an intermediate of the gas-phase ligand exchange TaI5 + AlH3 → TaHI4 + AlH2I, singlet, with both the old and the new bonds | ωB97X-D3(BJ) | Al-I distance (bond that the reaction forms): 2.59 Å | Al-I Mayer bond order (bond that the reaction forms): 0.68